Simulation summary

LaPdBi2 intermetallic (P4/nmm, No. 129)
functional: PET-OMat-S (machine-learned potential)
volume: 27.7 Å³/atom

hafnium zirconium niobium sulfide Hf2ZrNbS8 (P3m1, No. 156), N substitutional on S (site 1 of 8), 1 in 24
functional: r²SCAN+D3(BJ)
density of states within about 0.4 eV of the Fermi level: 0.297 states/eV per atom